With DFT-r2SCAN, we obtain for Mg2AgGaSe4(100) [I-42m] (14.9 Å slab) a theoretical smallest direct gap of 1.523 eV. Calculations on La2Si2O7(110) [C2/m] (17.0 Å slab) with DFT-r2SCAN yield a theoretical smallest direct gap of 4.575 eV. With WC, we obtain for LiAs [P2_1/c] a theoretical smallest direct gap of 0.543 eV. With HISS, we obtain for a (110)-oriented slab of Cs2Ga2As2O (~8 Å thick, indexed on the ordered crystal's axes) a theoretical smallest direct gap of 2.347 eV. With EV93, we obtain for a sheet of HgVO3 [P-1] (2 layers) a theoretical smallest direct gap of 2.246 eV. Calculations on the (001) surface of ZnWO4 [P21/c] (10.3 Å film) with HISS yield a theoretical smallest direct gap of 4.421 eV. Calculations on a two-dimensional (2D) nanosheet of In2ZrSe3 [P2_1/m] (N = 2 layers) with DFT-HSE06 yield a theoretical smallest direct gap of 0.464 eV. Calculations on K2S2O5(010) [P2_1/m] (6.1 Å slab) with DFT-r2SCAN yield a theoretical smallest direct gap of 3.828 eV. With DFT-HSE06, we obtain for Ag2HgGeSSe3 [Cm] a theoretical smallest direct gap of 0.690 eV. Calculations on a (110)-oriented slab of Na2LiCoH6 (approximately 7 Å thick) with N12-SX yield a theoretical smallest direct gap of 4.120 eV. Calculations on Sr5Sn2(001) [C2/c] (4.2 Å slab) with DFT-HSE06 yield a theoretical smallest direct gap of 0.510 eV. With DFT-HSE06, we obtain for AgIn2Te3I [Cm] a theoretical smallest direct gap of 1.258 eV. Calculations on Sr2SiO4(100) [P2_1/m] (10.4 Å slab) with DFT-HSE06 yield a theoretical smallest direct gap of 4.663 eV. With HSE06+D3, we obtain for a sheet of ScI3 [R-3] (2 layers) a theoretical smallest direct gap of 3.431 eV. With DFT-HSE06, we obtain for Na5InO4(010) [Pmmn] (7.6 Å slab) a theoretical smallest direct gap of 2.601 eV. Calculations on KZnP(11-20) [P6_3/mmc] (4.0 Å slab) with DFT-HSE06 yield a theoretical smallest direct gap of 1.907 eV. Calculations on MgHg2Te3(010) [Cc] (20.6 Å slab) with r2SCAN+D3(BJ) yield a theoretical smallest direct gap of 1.030 eV. Calculations on a sheet of USeO5 [P21/m] (2 layers) with HISS yield a theoretical smallest direct gap of 5.352 eV. With HSE06@PBE, we obtain for a two-dimensional (2D) nanosheet of SnO2 [P-3m1] (N = 2 layers) a theoretical smallest direct gap of 4.373 eV. In the lab, bulk SnO2 (P42/mnm) shows a band gap of 3.54 eV. With DFT-HSE06, we obtain for the (010) surface of SrAu2SnSe4 [I222] (11.8 Å film) a theoretical smallest direct gap of 1.491 eV. With DFT-PBEsol, we obtain for BaNbRhO6(11-20) [P312] (10.5 Å slab) (remark: doubtful: the gap is so narrow that the bands may be crossed or inverted) a theoretical smallest direct gap of 0.117 eV. Calculations on a two-dimensional (2D) nanosheet of CuAlTe2 [Pm] (N = 3 layers) with HISS yield a theoretical smallest direct gap of 2.053 eV. Experiment gives bulk CuAlTe2 (chalcopyrite, I-42d) a band gap of 2.06 eV (300 K). With DFT-HSE06, we obtain for CuInSTe(010) [Cc] (12.4 Å slab) a theoretical smallest direct gap of 1.597 eV. Calculations on RbNa2TaSe4 [I-42m] with DFT (LDA) yield a theoretical smallest direct gap of 1.911 eV.